PdCrO2 (palladium chromium oxide) (C2/m)
functional: TPSS
magnetization M: 0.00 μB/atom